compound	symmetry	system	functional	computed min. direct gap [eV]	observed
Pb$_{5}$S$_{2}$SeTe$_{2}$ (010)	Imm2	film thickness 9.3 Å	HSEsol	1.407	-
TlCdAsBr6	P312	-	hybrid DFT (HSE06)	3.485	-
BaCu$_{2}$HfSe$_{4}$ (001)	I222	film thickness 12.7 Å	hybrid DFT (HSE06)	2.724	-
AgHg2AlS4	I-42m	(100) surface, 8.6 Å film	HISS	3.057	-
Ge5S2Se2Te	Cm	(010) surface, 5.9 Å film	HISS+SOC	1.224	-
SnPt$_{3}$S$_{2}$Se$_{6}$	Pm	-	r2SCAN+D3(BJ)	0.874	-
BaAl$_{2}$Te$_{4}$ (100)	P4/nbm	film thickness 8.4 Å	HISS	3.217	-
SnS$_{2}$ (tin(IV) sulfide)	R$\bar{3}$m	freestanding sheet, 2 monolayers	TASK	2.635	bulk SnS2 (CdI2 type, P-3m1): smallest direct gap 2.88 eV (single crystal, forbidden direct transitions, optical absorption)
SrSnS$_{2}$ (110)	Pmn2$_{1}$	film thickness 11.7 Å	hybrid DFT (HSE06)	0.933	-
AgBiSF2	Cmcm	-	DFT-PBEsol	2.596	-
CaTiO$_{3}$ (calcium titanium oxide)	R$\bar{3}$	-	hybrid DFT (HSE06)	5.485	CaTiO3 (orthorhombic perovskite, Pnma): smallest direct gap 3.5 eV (Gamma-Gamma, approximate)
Zr3TiO8	Cmmm	-	hybrid DFT (HSE06)	4.360	-